1. intermetallic Ta₄Ti₂SnPb (C2): r2SCAN+SOC (remark: doubtful: it includes the strain energy of another functional's geometry) ΔH_mix relative to Ti₆SnPb (F4132) and Ta₆SnPb (F4132) 15.87 meV per atom